Task: estimate the PBEsol result for PbIn (R-3m).
Answer: volume 28 Å³ per atom

Q: What does r2SCAN+D3(BJ)-ATM give for WSeTe (P63mc)?
A: The volume is 23 Å³ per atom.

Task: estimate the r2SCAN+D3(BJ) result for CuAu-ordered AlGaN2 ((001) plane strained biaxially by -1%).
Answer: volume 11 Å³ per atom

Task: estimate the PET-OMat-S (machine-learned potential) result for FeNiB2 (Pmc21).
Answer: volume 8 Å³ per atom

Q: What does r2SCAN+D3(BJ) give for SrBaTi2O6 (P4/mmm)?
A: The volume is 12 Å³ per atom.

Task: estimate the PBE result for GeSiO3 (Pm-3m).
Answer: volume 9 Å³ per atom

Task: estimate the PET-OMat-S (machine-learned potential) result for W2Ti (Fmmm).
Answer: volume 16 Å³ per atom

Task: estimate the PET-OMat-S (machine-learned potential) result for Ba2TiTaO6 (P4/mmm) ((100) plane strained biaxially by +2%).
Answer: volume 14 Å³ per atom

Q: What does PBE give for Hf2SnSiO8 (I-4m2) ((100) plane strained biaxially by -2%)?
A: The volume is 12 Å³ per atom.

Q: What does r²SCAN give for Pb2TiRuO6 (I4/m)?
A: The volume is 12 Å³ per atom.

Task: estimate the PBEsol result for Zr2HfO6 (I4/mmm) (at 6 GPa).
Answer: volume 11 Å³ per atom

Task: estimate the PET-OMat-S (machine-learned potential) result for HfSn3O8 (Immm).
Answer: volume 13 Å³ per atom